DFT results

We ran DFT (r2SCAN) on VTaGe$_{4}$ (C2/m) and found that its density is 9.432 g/cm³, its mean distance to the nearest neighbour is 2.683 Å, its lattice constant a is 8.974 Å, its lattice constant b is 3.320 Å, its lattice constant c is 6.645 Å and its β of the conventional cell is 111.7 °.

We ran DFT (r2SCAN) on aluminum monoxycarbide (R$\bar{3}$m) and found that its density is 3.447 g/cm³, its mean distance to the nearest neighbour is 1.948 Å, its lattice constant a is 3.060 Å, its lattice constant c is 29.22 Å and its shortest distance from Al to another atom is 1.886 Å. Measurements on Al2CO (wurtzite, P63mc) find a density of 3.09 g/cm³ (X-ray density).

We ran DFT (r2SCAN) on LuIr3B2 (P6/mmm) and found that its density is 16.26 g/cm³, its mean distance to the nearest neighbour is 2.354 Å, its lattice constant a is 5.420 Å, its lattice constant c is 3.104 Å and its mean distance from the Lu site to its 20 nearest neighbours is 3.123 Å.

When antimony selenobromide (P3m1) is calculated with rev-vdW-DF2, the density is 5.217 g/cm³, the mean distance to the nearest neighbour is 2.874 Å, the lattice constant a is 4.036 Å, the lattice constant c is 6.333 Å and the mean distance from the Br site to its 3 nearest neighbours is 3.027 Å. In experiments on SbSeBr (Pnma), the density is 5.57 g/cm³ (298 K, X-ray).

When Fe$_{4}$Sn$_{3}$ (I4/mmm) is calculated with DFT (r2SCAN), the density is 7.789 g/cm³, the mean distance to the nearest neighbour is 2.636 Å, the lattice constant a is 3.153 Å, the lattice constant c is 24.86 Å and the mean distance from the Sn site to its 14 nearest neighbours is 3.210 Å.

When AuNi$_{2}$Sn (P4/mmm) is calculated with DFT (PBEsol), the density is 12.62 g/cm³, the mean distance to the nearest neighbour is 2.665 Å, the lattice constant a is 4.066 Å, the lattice constant c is 3.446 Å and the mean distance from the Ni site to its 12 nearest neighbours is 2.735 Å.

We ran DFT (r2SCAN) on SnCO2Cl (C2/m) and found that its density is 3.609 g/cm³, its mean distance to the nearest neighbour is 1.718 Å, its lattice constant a is 6.071 Å, its lattice constant b is 6.158 Å, its lattice constant c is 9.781 Å and its β of the conventional cell is 94.03 °.

We ran DFT (r2SCAN) on BaSrW$_{2}$O$_{8}$ (I$\bar{4}$) and found that its density is 6.306 g/cm³, its mean distance to the nearest neighbour is 1.939 Å, its lattice constant a is 5.556 Å, its lattice constant c is 12.29 Å, its mean distance from Ba to its 8 nearest neighbours is 2.721 Å and its mean distance from Sr to its 8 nearest neighbours is 2.648 Å.

When Zr$_{2}$GeSi$_{2}$ (C2/c) is calculated with DFT (r2SCAN), the density is 5.960 g/cm³, the mean distance to the nearest neighbour is 2.652 Å, the lattice constant a is 8.827 Å, the lattice constant b is 5.711 Å, the lattice constant c is 7.140 Å and the β of the conventional cell is 105.5 °.

We ran DFT (r2SCAN) on Cd$_{2}$Zn$_{3}$S$_{4}$Se (I$\bar{4}$m2) and found that its density is 4.671 g/cm³, its mean distance to the nearest neighbour is 2.417 Å, its lattice constant a is 3.958 Å, its lattice constant c is 28.51 Å and its mean distance from the Cd site to its 4 nearest neighbours is 2.572 Å.

When Al$_{2}$Sn$_{2}$Si$_{2}$O$_{11}$ (P$\bar{1}$) is calculated with rVV10, the density is 3.551 g/cm³, the mean distance to the nearest neighbour is 1.718 Å, the lattice constant a is 5.362 Å, the lattice constant b is 5.471 Å, the lattice constant c is 9.520 Å and the mean distance from Si to its 4 nearest neighbours is 1.649 Å.

When BeZnTe$_{2}$ (P3m1) is calculated with DFT (r2SCAN), the density is 5.343 g/cm³, the mean distance to the nearest neighbour is 2.507 Å, the lattice constant a is 4.150 Å, the lattice constant c is 6.866 Å and the mean distance from the Be site to its 4 nearest neighbours is 2.502 Å.

We ran DFT (r2SCAN) on Cd4SnSiO8 (F-43m) and found that its density is 6.712 g/cm³, its mean distance to the nearest neighbour is 1.939 Å, its lattice constant a is 8.950 Å and its mean distance from the Cd site to its 6 nearest neighbours is 2.315 Å.

We ran DFT (r2SCAN) on Be2CdZnS4 (P3m1) and found that its density is 3.690 g/cm³, its mean distance to the nearest neighbour is 2.206 Å, its lattice constant a is 3.679 Å, its lattice constant c is 12.44 Å and its mean distance from the S site to its 4 nearest neighbours is 2.289 Å.

When Ni3Zn (P4/mmm) is calculated with DFT (r2SCAN), the density is 9.062 g/cm³, the mean distance to the nearest neighbour is 2.464 Å, the lattice constant a is 2.535 Å, the lattice constant c is 6.888 Å and the mean distance from the Ni site to its 12 nearest neighbours is 2.492 Å.

We ran DFT (r2SCAN) on RbSnAs (R3m) and found that its density is 4.553 g/cm³, its mean distance to the nearest neighbour is 2.994 Å, its lattice constant a is 4.147 Å, its lattice constant c is 20.50 Å and its mean distance from the Rb site to its 14 nearest neighbours is 3.926 Å.

We ran DFT (r2SCAN) on Li$_{7}$O$_{2}$I$_{3}$ (I4/mmm) and found that its density is 3.750 g/cm³, its mean distance to the nearest neighbour is 2.204 Å, its lattice constant a is 4.107 Å, its lattice constant c is 24.22 Å and its mean distance from the I site to its first shell of neighbours is 3.031 Å.

When TiMoCN (I-4m2) is calculated with DFT (r2SCAN), the density is 7.081 g/cm³, the mean distance to the nearest neighbour is 2.119 Å, the lattice constant a is 4.306 Å, the lattice constant c is 8.592 Å and the mean distance from the Mo site to its 6 nearest neighbours is 2.165 Å.

We ran DFT (r2SCAN) on PbB2SiO6 (R-3) and found that its density is 5.636 g/cm³, its mean distance to the nearest neighbour is 1.536 Å, its lattice constant a is 4.704 Å, its lattice constant c is 16.28 Å and its mean distance from the Si site to its 6 nearest neighbours is 1.785 Å.

We ran DFT (r2SCAN) on CdBe$_{4}$S$_{2}$Se$_{3}$ (Imm2) and found that its density is 4.155 g/cm³, its mean distance to the nearest neighbour is 2.232 Å, its lattice constant a is 3.657 Å, its lattice constant b is 3.657 Å, its lattice constant c is 26.87 Å and its mean distance from the Be site to its 4 nearest neighbours is 2.197 Å.

We ran DFT (r2SCAN) on Pd$_{2}$AgAl (P4/mmm) and found that its density is 9.588 g/cm³, its mean distance to the nearest neighbour is 2.647 Å, its lattice constant a is 2.917 Å, its lattice constant c is 7.079 Å and its mean distance from the Ag site to its 12 nearest neighbours is 2.890 Å.

When KInSiGeO$_{6}$ (C2) is calculated with DFT (r2SCAN), the density is 4.523 g/cm³, the mean distance to the nearest neighbour is 1.813 Å, the lattice constant a is 10.16 Å, the lattice constant b is 9.480 Å, the lattice constant c is 5.521 Å and the β of the conventional cell is 104.5 °.

When CaInLiS$_{3}$ (C2/m) is calculated with DFT (r2SCAN), the density is 3.547 g/cm³, the mean distance to the nearest neighbour is 2.588 Å, the lattice constant a is 16.43 Å, the lattice constant b is 3.793 Å, the lattice constant c is 7.991 Å and the β of the conventional cell is 104.1 °.

When Mg$_{2}$Si$_{2}$PSbAs$_{2}$ (C2) is calculated with DFT (r2SCAN), the density is 3.490 g/cm³, the mean distance to the nearest neighbour is 2.395 Å, the lattice constant a is 12.19 Å, the lattice constant b is 5.976 Å, the lattice constant c is 6.012 Å and the β of the conventional cell is 117.7 °.